When NiCuSn (space group P3m1) is calculated with DFT-LDA, the formation energy is 0.3 eV/atom.
We ran DFT (PBEsol) on TiMo (space group Pm-3m) and found that its formation energy is 0.0 eV/atom.
We ran PET-OMat-S+D3(BJ) (machine-learned potential) on Ga2AlP2Sb (space group Cm) and found that its formation energy is -0.3 eV/atom.
When TiTaNb2 (space group Fm-3m) is calculated with r2SCAN meta-GGA, the formation energy is 0.1 eV/atom.
We ran BLYP on ZrTiN (space group Pmn21) and found that its formation energy is -1.3 eV/atom.
We ran DFT (PBE) on Al4Sb3P (space group P-43m) and found that its formation energy is -0.2 eV/atom.
When HfNb3C4 (space group Pm-3m) is calculated with DFT (PBEsol), the formation energy is -0.7 eV/atom.
Experiment gives AlB2 (P6/mmm) a formation enthalpy of -16 kcal/mol (298 K). We ran PW91 on AlB2 (space group P6/mmm) and found that its formation energy is -0.1 eV/atom.
When W2IrAg (space group Pmm2) is calculated with DFT (PBEsol), the formation energy is 0.2 eV/atom.
We ran DFT-LDA on IrSe2 (iridium diselenide) (space group P42/mnm) and found that its formation energy is -0.1 eV/atom.
We ran PET-OMAD-S (machine-learned potential) on Ta2RuCu (space group I4/mmm) and found that its formation energy is -0.1 eV/atom.
We ran LAK on ordered Sc0.5In0.25Al0.25N (space group R-3m) (remark: doubtful: it includes the strain energy of another functional's geometry) and found that its formation energy is -1.3 eV/atom.